DFT results

When orthorhombic O7P3 (space group Pnma) is calculated with r2SCAN+rVV10, the magnetic moment is 0.00 μB/atom.

When tetragonal Cu3O5Si (space group I-42m) is calculated with DFT-r2SCAN, the magnetic moment is 0.00 μB/atom.